Computed values

Within HSE06, a Pd atom occupying an In lattice site in InP (indium monophosphide) (net spin moment: 2 μB for charge +1, 3 μB for charge 0) (remark: the same atoms are lower as another defect; the spin is unsure) is found to have a charge-state transition level (1+/0) referenced to the VBM of 0.11 eV and a charge-state transition level (1+/0) under the CBM of 1.24 eV.
Within HSE06, a Pd atom occupying a Ti lattice site in anatase titanium(IV) oxide in I4_1/amd, no. 141 (remark: less sure for a partly filled d or f shell; a charge may not be stable; the host's gap is unsure) is found to have a charge-state transition level (2−/3−) referenced to the VBM of 3.45 eV and a charge-state transition level (2−/3−) under the CBM of 0.22 eV.
An Ir atom occupying a Cd lattice site in CdTe (cadmium(II) telluride) was studied in HSE06 (remark: spin-orbit coupling matters here, and is left out; less sure for a partly filled d or f shell; a charge may not be stable), where its charge-state transition level (2+/1+) referenced to the VBM equals 0.14 eV, its charge-state transition level (2+/1+) under the CBM equals 1.44 eV, its charge-state transition level (1+/0) referenced to the VBM equals 0.20 eV and its charge-state transition level (1+/0) under the CBM equals 1.38 eV.
An O monovacancy complexed with a La atom occupying a Zr lattice site in ordered Hf0.5Zr0.5O2 in Pc, no. 7 (1Hf+2Zr-coordinated O site (mean 2.11 Å), net spin polarization 1 μB in the 0 charge state and 0 μB in the -1 charge state) was studied in DD-r2SCAN, where its charge-state transition level (0/1−) referenced to the VBM equals 5.00 eV and its charge-state transition level (0/1−) under the CBM equals 1.33 eV.
As on Ga's site in CuAu-I ordered InGaAs2 in P-4m2 (net spin 1 μB at charge +1 and 0 μB at charge 0) was studied in r2SCAN (remark: one charge would lose its carrier to a band; this method missed its lab check), where its charge-state transition level (1+/0) referenced to the VBM equals 0.32 eV and its charge-state transition level (1+/0) under the CBM equals -0.02 eV.
Within r2SCAN with HSE06 band edges, a Bi atom occupying an Al lattice site in YAG (yttrium aluminium garnet) in Ia-3d, no. 230 (Wyckoff 16a site, 6-fold coordinated by O, mean neighbour distance 1.92 Å) (remark: spin-orbit coupling matters here, and is left out; a charge may not be stable; the host's gap may be too narrow) is found to have a charge-state transition level (2+/1+) referenced to the VBM of 2.38 eV, a charge-state transition level (2+/1+) under the CBM of 3.88 eV, a charge-state transition level (1+/0) referenced to the VBM of 2.47 eV and a charge-state transition level (1+/0) under the CBM of 3.78 eV.
Te adsorbed on free-standing single-layer 2H-WSe2 was studied in rev-vdW-DF2 (remark: such values missed their lab check), where its charge-state transition level (0/1−) referenced to the VBM equals 1.69 eV, its charge-state transition level (0/1−) under the CBM equals -0.09 eV and its vacuum-aligned ε(0/-1) equals -3.63 eV.
A Ta atom occupying a Hf lattice site complexed with a Ca atom occupying a Hf lattice site in monoclinic hafnium(IV) oxide in P2_1/c, no. 14 (lowest-energy structure taken separately for each charge) was studied in r2SCAN (remark: not checked against measurements), where its charge-state transition level (1−/2−) referenced to the VBM equals 4.29 eV, its pressure coefficient of the energy separation from the VBM up to the (-1/-2) level equals 21 meV/GPa and its d(E_C − E_T)/dp, -1/-2 level equals -15 meV/GPa.
Sn on Sb's site in Al4Sb3As in P-43m (an ordered alloy) was studied in r2SCAN+rVV10 with HSE06 band edges (remark: spin-orbit coupling matters here, and is left out; not converged with the cell's size; this method missed its lab check), where its charge-state transition level (0/1−) referenced to the VBM equals 0.49 eV and its charge-state transition level (0/1−) under the CBM equals 0.93 eV.
Within r2SCAN with HSE06 band edges, Au at an interstitial site in cubic scandium sesquioxide (remark: a lower state may be missing; spin-orbit coupling matters here, and is left out; less sure for a partly filled d or f shell; an unsure finite-size correction; the host's gap may be too narrow) is found to have a charge-state transition level (4+/3+) referenced to the VBM of 0.64 eV, a charge-state transition level (4+/3+) under the CBM of 5.05 eV, a charge-state transition level (3+/2+) referenced to the VBM of 0.90 eV and a charge-state transition level (3+/2+) under the CBM of 4.79 eV.
an extra Ir atom in hydrogenated amorphous silicon, with 10% H (mean over cells' lowest sites) was studied in r2SCAN (remark: not checked against measurements; a learned potential made the glass; an electronic state is unsure), where its charge-state transition level (1+/0) referenced to the VBM equals 0.33 eV and its charge-state transition level (0/1−) referenced to the VBM equals 0.68 eV.
N on As's site in InAl3As4 in P-43m (an ordered alloy) was studied in HSE06 (remark: a charge may not be stable), where its charge-state transition level (0/2−) referenced to the VBM equals 2.12 eV and its charge-state transition level (0/2−) under the CBM equals 0.03 eV.
A P atom occupying a Si lattice site complexed with antisite C on the Si sublattice in 4H-carborundum in P6_3mc, no. 186 (both on k sites of Si, spin moment 0 μB in charge state +1 and 1 μB in charge state 0) was studied in r2SCAN (remark: one charge is never the lowest (negative U); this method missed its lab check), where its charge-state transition level (1+/0) referenced to the VBM equals 2.46 eV and its charge-state transition level (1+/0) under the CBM equals 0.15 eV.
Ir on La's site in hexagonal La2O3 in P-3m1 was studied in r2SCAN with HSE06 band edges (remark: spin-orbit coupling matters here, and is left out; less sure for a partly filled d or f shell; r2SCAN misplaces the host's 4f levels; an unsure finite-size correction; the host's gap may be too narrow), where its charge-state transition level (2−/4−) referenced to the VBM equals 4.05 eV and its charge-state transition level (2−/4−) under the CBM equals 1.23 eV.
Within r2SCAN, an Y atom occupying a Hf lattice site complexed with a N atom occupying an O lattice site in zircon-type hafnium(IV) silicate (lowest-energy structure taken separately for each charge) (remark: the pair may not be bound; not checked against measurements) is found to have a charge-state transition level (1−/2−) referenced to the VBM of 2.30 eV, a pressure coefficient of the energy separation from the VBM up to the (-1/-2) level of 9 meV/GPa and a d(E_C − E_T)/dp, -1/-2 level of 16 meV/GPa.
F at an interstitial site complexed with a substitutional Sn dopant in Si (elemental silicon) (net magnetization 0 μB (q = +1), 1 μB (q = 0), metastable geometry for q = +1) was studied in HSE06 (remark: it has rearranged away from the named sites; one charge is never the lowest (negative U); the pair isn't bound at some charges), where its charge-state transition level (1+/0) referenced to the VBM equals 0.98 eV and its charge-state transition level (1+/0) under the CBM equals 0.16 eV.
A Be atom occupying a Zn lattice site in ordered inverse spinel dizinc stannate in P4_122, no. 91 (Wyckoff 4a site, 6-fold coordinated by O, mean neighbour distance 2.13 Å) was studied in r2SCAN with HSE06 band edges + a polaron self-interaction correction (remark: the host's gap may be too narrow), where its charge-state transition level (1+/0) referenced to the VBM equals 0.65 eV and its charge-state transition level (1+/0) under the CBM equals 2.62 eV.
Within dielectric-dependent range-separated hybrid r2SCAN, Ir on Mo's site in free-standing monolayer 2H-MoSe2 (remark: a charge is only barely stable; such values missed their lab check) is found to have a charge-state transition level (2+/1+) referenced to the VBM of 0.11 eV, a charge-state transition level (2+/1+) under the CBM of 2.32 eV and a vacuum-aligned ε(+2/+1) of -5.87 eV.
A Zn atom occupying a Ga lattice site complexed with a Cl atom occupying an O lattice site in β-gallium sesquioxide in C2/m, no. 12 (lowest-energy structure taken separately for each charge) was studied in HSE06 (remark: not checked against measurements), where its charge-state transition level (2+/1+) referenced to the VBM equals 0.32 eV, its pressure coefficient of the energy separation from the VBM up to the (+2/+1) level equals 4 meV/GPa and its d(E_C − E_T)/dp, +2/+1 level equals 42 meV/GPa.
N at an interstitial site in rhombohedral lanthanum aluminium oxide in R-3c, no. 167 was studied in r2SCAN with HSE06 band edges (remark: a lower state may be missing; r2SCAN misplaces the host's 4f levels; a charge may not be stable; the host's gap may be too narrow), where its charge-state transition level (2+/1+) referenced to the VBM equals 1.75 eV, its charge-state transition level (2+/1+) under the CBM equals 3.57 eV, its charge-state transition level (1+/0) referenced to the VBM equals 1.75 eV and its charge-state transition level (1+/0) under the CBM equals 3.57 eV.
A N monovacancy complexed with a Be atom occupying a B lattice site in cubic boron nitride (lowest-energy structure taken separately for each charge) was studied in DD-r2SCAN (remark: not checked against measurements), where its charge-state transition level (2+/1+) referenced to the VBM equals 1.37 eV, its pressure coefficient of the energy separation from the VBM up to the (+2/+1) level equals -16 meV/GPa and its d(E_C − E_T)/dp, +2/+1 level equals 20 meV/GPa.
Within DD-r2SCAN, Mg on Zn's site next to a vacancy of O in wurtzite ZnO in P63mc (net spin 0 μB at charge +2 and 1 μB at charge +1) (remark: one charge is never the lowest (negative U); the pair isn't bound at some charges) is found to have a charge-state transition level (2+/1+) referenced to the VBM of 2.52 eV and a charge-state transition level (2+/1+) under the CBM of 0.83 eV.
Mo at an interstitial site in sapphire (aluminum(III) oxide) (net spin moment: 2 μB for charge +2, 1 μB for charge +1) was studied in DD-r2SCAN, where its charge-state transition level (2+/1+) referenced to the VBM equals 6.33 eV and its charge-state transition level (2+/1+) under the CBM equals 3.82 eV.
Interstitial Co in stibnite Sb2S3 in Pnma was studied in HSE06 (remark: a lower state may be missing; less sure for a partly filled d or f shell; this method missed its lab check), where its charge-state transition level (2+/0) referenced to the VBM equals 1.15 eV and its charge-state transition level (2+/0) under the CBM equals 0.69 eV.